Computed values

Calculations on B3AsP2 in Imm2 with HSE yield a computed minimum vertical gap between the valence and conduction bands of 2.56 eV.

With r²SCAN, we obtain for K2FeTe2 in Ibam a computed minimum vertical gap between the valence and conduction bands of 1.20 eV.

Calculations on Mo3O8 in P2/c with r²SCAN+U yield a computed minimum vertical gap between the valence and conduction bands of 2.27 eV.

Calculations on Zr2S5 in C2/m with r²SCAN+rVV10 yield a computed minimum vertical gap between the valence and conduction bands of 1.19 eV.

With HSE, we obtain for SrMn2N2 in I4/mmm a computed minimum vertical gap between the valence and conduction bands of 1.61 eV.

Calculations on rock-salt ScN in Fm-3m with HSE yield a computed minimum vertical gap between the valence and conduction bands of 2.01 eV. Experimentally, it has a smallest direct gap of 2.1 eV (rock-salt).

Calculations on Bi2Se3 in Pnnm with HSE yield a computed minimum vertical gap between the valence and conduction bands of 0.79 eV. In experiments on Bi2Se3 (tetradymite, R-3m), the band gap is 0.27 eV (298 K).

Calculations on Mg5Mo2O8 in I4/mmm with r²SCAN+U yield a computed minimum vertical gap between the valence and conduction bands of 2.99 eV.

Calculations on EuTa2S6 in P-3 with r²SCAN yield a computed minimum vertical gap between the valence and conduction bands of 0.23 eV.

Calculations on Mg2Ta2O5 in P-1 with r²SCAN yield a computed minimum vertical gap between the valence and conduction bands of 0.41 eV.

With HSE, we obtain for BiScIrO6 in R3 a computed minimum vertical gap between the valence and conduction bands of 1.44 eV, a ρ_calc of 7.36 g cm⁻³ and an energy relative to competing phases of 169 meV atom⁻¹.

With r²SCAN, we obtain for YGa3Ge in P63mc a computed minimum vertical gap between the valence and conduction bands of 0.40 eV.

Calculations on Al2MoO6 in C2 with HSE yield a computed minimum vertical gap between the valence and conduction bands of 4.31 eV.

With HSE, we obtain for monoclinic ZnSiO3 pyroxene a computed minimum vertical gap between the valence and conduction bands of 5.70 eV.

Calculations on SrMoO3 in Imma with HSE yield a computed minimum vertical gap between the valence and conduction bands of 0.89 eV.

With HSE, we obtain for Ba4TiAs4 in P-43n a computed minimum vertical gap between the valence and conduction bands of 1.64 eV and a computed band gap in the presence of spin-orbit coupling of 1.57 eV.